| Crystal | Space group | Method | Volume per atom [Å3/atom] |
|---|---|---|---|
| barium indium arsenide Ba<sub>3</sub>In<sub>2</sub>As<sub>4</sub> | Pnnm, no. 58 | r2SCAN+rVV10 | 32.2 |